Within DFT (r2SCAN), an O atom (bonded to 1 In, 1 Ga and 1 Zn; 2.42 Å from the defect) at interstitial H (charge -1; as a hydroxyl; nearest metals Zn at 2.5 Å, In at 2.5 Å, In at 2.7 Å, Zn at 2.7 Å and Zn at 2.8 Å) in a-InGaZnO4 cooled at a rate of 270 × 10¹² K/s (remark: such values missed their lab check; a learned potential made the glass; the structure isn't a minimum in HSE06; it may ionize in a larger cell; metals trap two of the electrons, and in HSE06 such forms are almost never as stable as charge +1; includes a lasting rearrangement of the glass) is found to have a ¹⁷O quadrupole coupling constant (C_Q) of 5.05 MHz and a ηQ of 0.28.